amorphous In-Ga-Zn oxide (In:Ga:Zn = 5:1:3), O atom (neighbours Zn at 2.03 Å (which has 5 O), Zn at 2.06 Å (5 O), In at 2.08 Å (5 O), In at 2.32 Å (5 O)), defect-free, quenched sample 6 by r2SCAN ΔSCF (remark: not checked against measurements; a learned potential made the glass) => O 1s binding energy relative to the average for oxygen in the defect-free film -0.24 eV
amorphous SiO2 with an amorphous Hf0.5Zr0.5O2 overlayer, O atom (bonded to 2 Hf at 1.91 to 1.98 Å with an angle of 119°; 2.3 Å from the defect's centre; 0.2 Å into the amorphous SiO2 from the interface) at interstitial H (charge -1; 2.5 Å into the amorphous SiO2 from the interface) in a stack by HSE06 hybrid DFT (remark: one small model of the interface) => ground-state intrinsic atomic orbital charge q_IAO of O -0.75 e
reconstructed amorphous Al2O3 with F, recoil ejection of AlF from the surface, kick along the outward normal to the group AlF as a whole with ligands that it shared with its neighbours, which has 3 Al-O and 1 F-Al bonds to the surface and whose Al lies 2.74 Å below the highest atom, 1.11 nm² cell at 0 K by PBEsol on r2SCAN geometries (remark: not checked against measurements; a learned potential made the glass) => energy to remove a neutral AlF fragment to infinity without any relaxation 12.79 eV
the intermediate in the aqueous oxidation of the Si-Si bond of SiH(NH2)2-SiH3 (a cluster model of silicon-rich nitride) by HO2⁻, 3 further explicit waters, etchant at 1 mol/L, multistep oxidation; at this point: adduct by B3LYP-D4/C-PCM => Si–Si(leaving group) distance 2.373 angstrom, new Si–O bond length 1.904 angstrom, bond angle between the newly attached and departing groups 85 degrees
Ga-doped BaTiO3 perovskite with 1 Ga on Ti sites and 1 interstitial hydrogen per 8 f.u., lowest arrangement found, stress-free, space group P1, pseudocubic axes a ≤ b ≤ c by DFT (PBEsol) (remark: not checked against measurements) => lattice parameter a 3.953 angstrom, lattice constant b 4.011 angstrom, lattice parameter c 4.031 angstrom, formula-unit volume 63.92 Å3, mean angle subtended at a shared anion by adjacent octahedral cations 173.5 degrees, largest absolute difference between a cell angle and 90° 0.5 degrees
amorphous In-Zn-O with In:Zn = 2:1, In atom (bonded to 5 O at 2.05 to 2.40 Å), defect-free, quenched sample 5 by HSE06 on r2SCAN geometries (remark: such values missed their lab check, which had only other elements; a learned potential made the glass) => C_Q(¹¹⁵In) 393 MHz
gas-phase dissociative ionization e⁻ + Mn(iPr-amd)2 → Mn(iPr-amd) + iPr-amd⁺ (rearranged) + 2 e⁻, iPr-amd: N,N'-diisopropylacetamidinato by PBE0-D3(BJ)//ωB97X-D3(BJ) (remark: not checked against measurements) => thermodynamic threshold energy at 0 K 9.57 eV
H3O⁺-assisted cleavage of the Sn–N bond in SnF3-NHSn(OH)3 (a model cluster for the oxidized tin nitride surface) by HF in water, 3 further explicit waters, etchant at 1 mol/L, its parts already together, a path on which the metal first binds the new group by ωB97M-V/C-PCM//B3LYP-D4 (remark: this method missed its lab check; the change with temperature is unreliable; the metal has fewer neighbors than in many solids, so may react far more easily than its film; the metal may hold too few waters; ωB97M-V's barriers on metals are below measured ones; forms with a further bridge, which can be much lower, were left out) => decadic logarithm of the Eyring–Polanyi rate per bond in s⁻¹ at 80 °C with the pre-formed etchant complex at 1 mol dm⁻³ 2.0
interstitial O near the interface of HfO2/SiO2 on Si0.5Ge0.5(001) strained to Si, 0.8 Å into the amorphous SiO2 from interface 1, the upper (001) face of Si0.5Ge0.5 against SiO2, bonded to 2 Si at charge 0, bonded to 2 Si at charge -2 by HSE06 hybrid DFT (remark: one site in one model; its rebonding leaves an atom further out short of a bond) => total spin moment in charge state 0 0.00 μ_B, nearest-neighbour distance of the O atom (O–Si), q = 0 1.638 angstrom, net atomic charge on the O atom from IAO population analysis, charge state 0 -0.92 e
Si2CN4 in No. 41, Mn-for-Si substitution by DD-RSH-CAM (remark: less sure for a partly filled d or f shell; this method missed its lab check) => donor level (1+/0) above Ev 1.14 eV, donor level (1+/0) below Ec 6.32 eV, acceptor level (0/1-) above Ev 1.83 eV, acceptor level (0/1-) below Ec 5.63 eV, double acceptor level (1-/2-) above Ev 3.32 eV, double acceptor level (1-/2-) below Ec 4.14 eV
clean (0001) surface of Re, reaction TiCl4 → TiCl3* + Cl* (dissociative adsorption), 1.05 nm² cell by r2SCAN+rVV10 (remark: not checked against measurements) => E_ads of the unreacted molecule (negative = bound) -3.17 eV, E(product, best site found) − E(separated reactants) -3.11 eV
one Br atom on free-standing graphene with a divacancy whose 4 rim atoms are replaced by O by RPBE-D3(0) on r2SCAN+rVV10 geometries (remark: r2SCAN+rVV10 missed the one such barrier measured; bonds of the sheet break open; partly strain, at r2SCAN+rVV10's lattice constant) => energy at the permeation saddle point (free-atom limit taken as zero) 1.99 eV, transition-state energy for passing through the sheet, relative to ½ Br2 3.10 eV, transmission transition-state energy referenced to the adsorbed atom on the undefected layer 2.79 eV
bare Cu(100), ordered monolayer of the thiol C7H8S (R-SH → RS* + ½ H2, R = benzyl), 4.51 molecules per nm², 2 per cell by rev-vdW-DF2 (remark: not checked against measurements) => surface work function prior to functionalisation 4.81 eV
Si vacancy containing 3 H atoms close to the interface between Si3N4 and the underlying Si(001), 3.8 Å into the Si from interface 1 by r2SCAN meta-GGA (remark: one site in one model; the defect moves or rebonds away from this site; includes a wider rearrangement of the stack; its rebonding leaves an atom further out short of a bond; not checked against measurements) => binding energy (positive if bound) relative to 3 separate atoms of interstitial H 8.5 Å into the Si (Fermi level at mid-gap of Si) 5.96 eV
one H atom on free-standing monolayer 1H-WS2 with two S vacancies, one in each face and as close as they can be, where it lands by r2SCAN+rVV10 => computed HOMO–LUMO gap at the Γ point in a periodic sheet of 79 atoms 0.49 eV
the aqueous cleavage of the Ge-O bond of Ge(OH)3-OGe(OH)3 (a cluster model of GeO2) by HF2⁻, 1 further explicit water, etchant at 1 mol/L, associative path by PBE0-D3(BJ)/SMD//B3LYP-D4 (remark: this method missed its lab check; with so few waters the barrier may be far off) => Δ‡G at 25 °C (greatest increase from the reactants or any preceding local minimum) 27.5 kJ mol⁻¹, log10 k (Eyring, per bond, k in s⁻¹, 25 °C, 1 M etchant) 8.0
amorphous In-Ga-O with In:Ga = 1:2, O atom (bonded to 2 In and 1 Ga; to 1 In and 2 Ga without the defect; 3.30 Å from the defect) at an O vacancy with one H 4.3 Å away (charge +1; as H on metal; the missing O was bonded to 1 In and 2 Ga; the metals nearest to the vacant site are Ga at 1.9 Å, In at 2.0 Å, Ga at 2.3 Å, In at 2.9 Å and Ga at 3.5 Å) by r2SCAN meta-GGA (remark: not checked against measurements; a learned potential made the glass; without the cell's charged background, about 0.2 eV higher per unit of positive charge; with the core hole its sign may differ) => initial-state O 1s core-level binding energy shift relative to the O average in the defect-free film 0.21 eV, initial-state O 1s core-level shift (CLS) from the same atom's binding energy in the pristine structure 0.25 eV
silicon nitride wet-etch step in which aqueous HF with HCl breaks the Si-N bond of the model cluster Si(OH)2F-NHSiH3, 3 further explicit waters, etchant at 1 mol/L, its parts already together, associative path by ωB97M-V/SMD//B3LYP-D4 (remark: this method missed its lab check) => ΔE_elec of the reactant complex vs. separated reactants -51.7 kJ mol⁻¹, electronic energy change from the separated reactants to the first transition state (forming the Si-F bond) -44.3 kJ mol⁻¹, electronic energy change on forming the intermediate adduct from the isolated reactants -112.9 kJ mol⁻¹, ΔE(TS2, Si–N cleavage) relative to separated reactants -84.5 kJ mol⁻¹, Eel(product complex) − Eel(separated reactants) -143.1 kJ mol⁻¹
gas-phase ligand-exchange reaction GeH2(CH2CH3)2 + Zn(C2H5)2 → GeH(CH2CH3)3 + ZnH(C2H5) by ωB97M-V//ωB97X-D3(BJ) (remark: not checked against measurements) => activation enthalpy at 298 K relative to the separated reactants on the singlet surface 128.7 kJ mol⁻¹
amorphous Ga-Zn-O with Ga:Zn = 1:1, O atom (bonded to 2 Ga and 1 Zn; 3.31 Å from the defect) at an O vacancy holding one H (charge +1; as H on metal; the missing O was bonded to 2 Ga and 2 Zn; nearest metals Ga at 1.8 Å, Ga at 2.1 Å, Zn at 2.4 Å, Zn at 2.4 Å and Zn at 3.5 Å) by r2SCAN meta-GGA (remark: such values missed their lab check; a learned potential made the glass) => oxygen-17 quadrupolar coupling C_Q 5.39 MHz, asymmetry ηQ of the quadrupole coupling tensor 0.56
reaction H2O* + O* → 2 OH* on Rh(111) precovered with 11.9 O per nm², 1.01 nm² cell by rev-vdW-DF2 (remark: this method missed its lab check on clean surfaces' barriers; the layer rearranges into a higher form than its reference, and a lower one may exist; the top lies below the separated reactants or products) => barrier height from the separately adsorbed reactants 0.67 eV, activation energy of the reverse reaction from the separately adsorbed products -0.06 eV, coverage-induced shift of the transition-state energy from its clean-surface value, both relative to the gas phase 1.47 eV
the gas-phase reaction HfCp2Cl2 + cyclo[OSiH2OSiH2OSiH2] → Hf(OSiH2OSiH2OSiH2(cyclo[CHCHCHCHCH]))CpCl2, second reactant: a molecular model of a siloxane ring of three Si; surface modeled: silica by r2SCAN-D4//ωB97X-D3(BJ) (remark: not checked against measurements; another of the model's groups binds in the highest saddle, which may lie too low) => activation enthalpy at 298 K relative to the separated reactants on the singlet surface 140.4 kJ mol⁻¹
amorphous HfO2 with 6.7 OH groups/nm², Cl atom (bonded to Hf of the surface) of reacted SiMe2Cl2 (split into C2H6ClSi (on O) and Cl (on Hf)), coverage 0.84 per nm² by HSE06 ΔSCF on r2SCAN+rVV10 geometries (remark: its lab check passed, but had no case like this; one small patch, and a learned potential made the glass; other products may be lower) => EB(Cl 2p3/2) (adsorbate-free surface E_vac = 0, calibrated to one experimental line) 202.85 eV
4H-SiC, Ti-for-Si substitution neighboring a Sc-for-Si substitution, 4H polytype, charge 0, spin 1/2, on the quasi-cubic site of Si and the quasi-cubic site of Si, about C1 symmetry, nucleus: Si with 4 C at 1.87 to 1.88 Å, 1.87 Å from the atom with the most spin by DD-PBE0 on HSE06 geometries => N↑ − N↓ in the atom's Voronoi cell 0.003 electrons